Simulation summary

cubic diamond (C), complex of a native C interstitial and a native C interstitial, charge -1, C1 symmetry, local vibrational mode: the 8th highest of 9 found about its light atoms, mostly of atoms other than the defect's C and C by DFT-r2SCAN -> isotope shift of the harmonic wavenumber (¹³C in place of ¹²C at both of the defect's C) -6.4 cm-1
2H-MoS2, complex of a F-on-S substitution and H in an interstitial position, 2H polytype, at the measured lattice, charge -1, Cs symmetry, local vibrational mode: the 2nd highest of 4 by DFT-r2SCAN -> isotope shift of the harmonic wavenumber (D in place of the defect's H) -319.3 cm-1, harmonic H/D wavenumber ratio (D in place of the defect's H) 1.399